DFT results

Task: estimate the r2SCAN meta-GGA result for Sb diffusing by the vacancy mechanism in ruthenium monoaluminide (Pm-3m, #221) (starting from Sb on Ru's site and a vacancy of Ru, whose lowest pair has Sb moved to Al's site).
Answer: Bader charge of Sb (in the lowest state) 0.11 e, magnetic moment of Sb (in the lowest state) 0 μB, relaxation volume (in the lowest state) 8.4 Å³, shortest Sb-Ru distance (in the lowest state) 2.56 Å and shortest Sb-Al distance (in the lowest state) 2.85 Å